DFT results

With GGA-PBE, we obtain for a B2 RhAl(110) slab in Pm-3m, cubic (4.2 Å thick film) a mean density of states in a window of roughly ±0.2 eV centred on E_F of 0.583 states/eV per atom.
Calculations on the point defect Bi_Zn in ZnSnAs2 in P-4m2, tetragonal (1-in-8 replacement) with PBEsol+D3 (remark: doubtful: it includes the strain energy of another functional's geometry) yield a ΔE_sub of 1.84 eV.
Calculations on the (10-10) surface of ThRhGa in P-62m (18.4 Å film) with r²SCAN yield a mean density of states in a window of roughly ±0.2 eV centred on E_F of 0.643 states/eV per atom.
Calculations on a TiVCo2Si2(010) slab in P2_1/m, monoclinic (5.5 Å thick film) with WC yield a mean density of states in a window of roughly ±0.2 eV centred on E_F of 1.305 states/eV per atom.
With GGA-PBE, we obtain for a Sc2GaAl3N6(100) slab in C2/m, monoclinic (9.1 Å thick film) a surface formation energy of 2.26 J/m^2.
Calculations on HfSSe in P3m1, trigonal with LDA yield a theoretical maximum gap around the Fermi energy of 0.394 eV and a theoretical ε(lowest unoccupied) − ε(highest occupied) of 0.394 eV.
Calculations on the (010) surface of NbVO5 in Cm (3.7 Å film) with r²SCAN+rVV10 yield an electron affinity of 4.53 eV.
With GGA-PBE, we obtain for ordered PtGe0.5Si0.5 in Pmma, orthorhombic a cell parameter a of 4.967 Å, a cell parameter along the b axis of 4.973 Å, a c lattice constant of 5.046 Å, a ρ of 13.08 g/cm^3, a ⟨d_NN⟩ of 2.500 Å and a min. internuclear distance of 2.496 Å.
Calculations on the point defect V_N^{×} (next to 6 Li and 1 Mo) in Li12WMoN8 in P-4m2, tetragonal (cell size N_atoms = 44) with WC yield a net spin magnetisation per cell of 1 Bohr magnetons and a largest single-site spin moment (m_max) of 0.394 Bohr magnetons.
With GGA-PBE, we obtain for the point defect V_S^{×} in a sheet of GeSSe (cell size N_atoms = 36) a thickness d from the bottommost to the topmost atom of 3.040 Å, a mean outward displacement of first-shell atoms from the defect site of 0.318 Å and a max. displacement of host atoms of 0.323 Å.
Calculations on Hf6C5 in C2/m, monoclinic with optB88-vdW yield a mean density of states in a window of roughly ±0.4 eV centred on E_F of 0.234 states/eV per atom.
Calculations on a Ni2MnGa(100) slab in I4/mmm, tetragonal (3.8 Å thick film) with GGA-PBE yield a surface formation energy of 1.67 J/m^2.
With GGA-PBE, we obtain for a neutral Al vacancy in In2AlSb3 in P3m1 (24-atom cell, from the pure elements) (remark: doubtful: it includes the strain energy of another functional's geometry) an E_f of 1.57 eV.
With HSE06@PBE, we obtain for a 2D sheet of SnGeSeTe in Pm, monoclinic (layer count 2) (remark: doubtful) an electron affinity of 4.47 eV.
Calculations on the (111) surface of L12 ScIr3 in Pm-3m (11.2 Å film) with GGA-PBEsol yield a ⟨d_NN⟩ of 2.707 Å, a height difference between the highest and lowest nuclei in the film of 9.171 Å and a min. internuclear distance of 2.691 Å.
Calculations on PbCl2-type BaI2 with optB88-vdW (remark: doubtful: it includes the strain energy of another functional's geometry) yield a formation energy from the elements of -2.27 eV per atom. Experiment gives it a formation enthalpy of -602 kJ/mol (298 K).
With HSE06, we obtain for a (110) slab of K2SiF6 (thickness of about 12 Å, with substitution of the outermost F by Br) an electron affinity of 2.06 eV.
Calculations on a 2D sheet of Bi2Sb2Se5S with GGA-PBE yield a formation energy from the elements of -0.31 eV per atom.
With GGA-PBE, we obtain for In3Ga2AlN6 in Cm, monoclinic a cell parameter a of 12.43 Å, a cell parameter along the b axis of 3.370 Å and a c lattice constant of 8.067 Å.
With r²SCAN, we obtain for a wolframite-type MgWO4(010) slab (17.3 Å thick film) an electron affinity of 3.36 eV.
With GGA-PBE, we obtain for rock-salt HfN in Fm-3m, cubic a mean density of states in a window of roughly ±0.4 eV centred on E_F of 0.315 states/eV per atom.
Calculations on Pb3BaHF7 in Amm2 with GGA-PBEsol yield a ρ of 7.039 g/cm^3, a ⟨d_NN⟩ of 2.478 Å, a cell parameter a of 4.260 Å, a cell parameter along the b axis of 8.303 Å, a c lattice constant of 11.91 Å and a mean nearest-neighbour (NN) distance of lead for a coordination number of 8 of 2.556 Å.
With HSE06@PBE, we obtain for a 2D sheet of BN in P-6m2, hexagonal (layer count 2) (remark: doubtful) an IP of 6.68 eV.
Calculations on a SrMgO2(001) slab in Pnma, orthorhombic (5.7 Å thick film) with GGA-PBE yield an IP of 5.19 eV.